Computed values

With MS0, we obtain for InSc₂Ti (space group P4/mmm) a formation energy of -0.23 eV per atom. With PBEsol, we obtain for CaS₄Sr (space group C2/m) a formation energy of -1.35 eV per atom. Calculations on MgO₆Si₂Zn (space group P3m1) with RPA@r²SCAN yield a formation energy of -2.24 eV per atom. With WC, we obtain for OSc₃ (space group P6₃22) (remark: doubtful: it includes the strain energy of another functional's geometry) a formation energy of -1.57 eV per atom.